Calculations on Ta2Ba3O7 (I4/mmm, tetragonal) with r²SCAN yield a compression modulus of 147 GPa. With r²SCAN, we obtain for Ni2LaSi2 (P4/nmm, tetragonal) a compression modulus of 129 GPa. With r²SCAN, we obtain for tetragonal BaO2 (I4/mmm) a compression modulus of 77 GPa. In experiments on BaO2 (I4/mmm), the bulk modulus is 105 GPa. Calculations on AlZr3N (Pm-3m, cubic) with r²SCAN yield a compression modulus of 151 GPa. With r²SCAN, we obtain for NaTl-type InLi a compression modulus of 39 GPa. In the lab, it shows a bulk modulus of 47 GPa. With r²SCAN, we obtain for ordered Hf0.8Ti0.2C (R-3m, rhombohedral) a compression modulus of 246 GPa. Calculations on PbO2 (Pnma, orthorhombic) with r²SCAN yield a compression modulus of 111 GPa. Experimentally, it has a bulk modulus of 225 GPa (PbCl2 type). With r2SCAN+D4, we obtain for Ge2SeS (Pmc21) a compression modulus of 27 GPa. Calculations on half-Heusler SnPtHf with r2SCAN+rVV10 yield a compression modulus of 158 GPa. With r2SCAN+rVV10, we obtain for orthorhombic ZnGeN2 (Pna21) a compression modulus of 190 GPa. With r²SCAN, we obtain for BaZn2As2O8 (P2_1/c, monoclinic) a compression modulus of 55 GPa. With r2SCAN+D4, we obtain for Sc3BiTe2 (R-3m, rhombohedral) a compression modulus of 67 GPa. With r2SCAN+rVV10, we obtain for Sn2Li2S3 (C2/m, monoclinic) a compression modulus of 22 GPa. With r²SCAN, we obtain for TaMnPd6 (P4/mmm) a compression modulus of 187 GPa. With r²SCAN, we obtain for bronze-phase TiO2 a compression modulus of 199 GPa. Experiment gives TiO2 (rutile, P42/mnm) a bulk modulus of 215.5 GPa (adiabatic, ultrasonic). With r²SCAN, we obtain for ReTi3 (Immm, orthorhombic) a compression modulus of 154 GPa. With r2SCAN+U, we obtain for V3SnO8 (P1, triclinic) a compression modulus of 207 GPa. Calculations on TaCoCa2O6 (P2_1/m, monoclinic) with GGA-PBEsol yield a compression modulus of 186 GPa. Calculations on Hg2Ge2As3P (C2, monoclinic) with r2SCAN+rVV10 yield a compression modulus of 67 GPa. With r²SCAN, we obtain for W13Ti3 (R-3m, rhombohedral) a compression modulus of 276 GPa. With r²SCAN, we obtain for CdCuAgSiS4 (I-4, tetragonal) a compression modulus of 73 GPa. With r2SCAN+rVV10, we obtain for AgAsS (Pnma, orthorhombic) a compression modulus of 57 GPa. With r²SCAN, we obtain for AlMg2AgSe4 (I-42m, tetragonal) a compression modulus of 54 GPa. Calculations on KSi (I41/acd) with r²SCAN yield a compression modulus of 19 GPa.